| Crystal | Space group | Functional | Remark | Result |
|---|---|---|---|---|
| Ga5CoSc(112) | P4/mmm | RPBE | - | RPBE adsorption energy of H -0.28 eV; adsorption energy of OH calculated with the RPBE functional -0.67 eV; H adsorption energy minus OH adsorption energy (RPBE) 0.39 eV |
| PrVO3 | Pnma | r2SCAN+rVV10 | 4f moments left out | maximum on-site magnetic moment 1.46 Bohr magnetons; μ0M 0.00 T |
| ZnBa3ON2 | P4/mmm | HSE | - | calculated bandgap 1.2 eV |
| BaB2Se6 | Cmce | r²SCAN | - | mass per unit volume 4.55 g/cm3; energy above the lowest-energy combination of other phases 4 meV per atom; cohesive energy (E_coh) 3.98 eV per atom |